{"formula": "trigonal MoFeGaC", "sg": "P-3m1, no. 164", "xc": "PET-OMat-S (machine-learned potential)", "bulk modulus K [GPa]": 167}
{"formula": "PTlF6", "sg": "R-3", "xc": "DFT-r2SCAN", "remark": "doubtful", "CBM effective mass [mₑ]": 0.77}